DFT results

formula & space group & functional & remark & excess enthalpy over a mechanical mixture of I4/mmm CsFe$_2$P$_2$ and I4/mmm CsFe$_2$Sb$_2$ [meV/atom] \\
\hline
Cs2Fe4SbP3 & Amm2 & PBEsol & doubtful: the cell and its end members may not have kept one structure & 34.13 \\
CsFe2SbP & Cmcm & TM & doubtful: it includes the strain energy of another functional's geometry & 85.22 \\
Cs2Fe4Sb3P & Amm2 & HSE06 & doubtful: it includes the strain energy of another functional's geometry & 50.10 \\